Computed values

As measured, BaO (Fm-3m) has a smallest direct gap of 3.98 eV (NaCl type, single crystal, 2 K, direct gap at X point). HSE06 gives rock-salt BaO [Fm3̄m, no. 225] a computed minimum direct band gap of 3.280 eV. GW (G0W0 from HSE06) predicts that tetragonal Al₂Se₅ [I4/m, no. 87] (-1% strain applied along the [100] axis) has a computed minimum direct band gap of 2.962 eV. rSCAN gives rhombohedral ordered Cd₀.₄Mg₀.₆S₀.₄Te₀.₆ [R3m, no. 160] ((0001)-plane biaxial strain: +1%) a computed minimum direct band gap of 1.073 eV. PBEsol gives tetragonal ordered CdSe₀.₅Te₀.₅ [I4̄2d, no. 122] (at 1.5 gigapascals) a computed minimum direct band gap of 0.578 eV. rVV10 predicts that monoclinic SnFBr [C2/m, no. 12] (at 6 gigapascals) has a computed minimum direct band gap of 1.923 eV. HSE06 predicts that orthorhombic HfGeO₄ [Pmmm, no. 47] has a computed minimum direct band gap of 3.046 eV. In the lab, CuInSe2 (I-42d) shows a band gap of 1.04 eV (chalcopyrite). r²SCAN gives chalcopyrite CuInSe2 [I-42d] (remark: doubtful: the gap is so narrow that the bands may be crossed or inverted) a computed minimum direct band gap of 0.041 eV. HSE06 predicts that hexagonal MoN₂ [P6̄m2, no. 187] ((0001)-plane biaxial strain: -2%) has a computed minimum direct band gap of 1.836 eV.